chalcopyrite AlCuTe₂ by HSE06 hybrid DFT -> formation energy from the elements -0.5 eV atom⁻¹
tetragonal BeP₂ in I4₁/amd by r2SCAN meta-GGA -> formation energy from the elements -0.3 eV atom⁻¹
monoclinic F₇GeLu in P2₁/c by PBE0 -> formation energy from the elements -3.3 eV atom⁻¹
orthorhombic FH in Cmc2₁ by PBE0 -> formation energy from the elements -1.7 eV atom⁻¹
tetragonal BiLaO₂Te in I4mm by HSE06 hybrid DFT -> formation energy from the elements -2.0 eV atom⁻¹
hexagonal B₃Rh₆SiZr in P6̄m2 by r2SCAN meta-GGA -> formation energy from the elements -0.5 eV atom⁻¹
BaRh2Si2 in I4/mmm by r2SCAN meta-GGA -> formation energy from the elements -0.9 eV atom⁻¹
hexagonal Bi₂Hf₆Os in P6̄2m by r2SCAN meta-GGA -> formation energy from the elements -0.3 eV atom⁻¹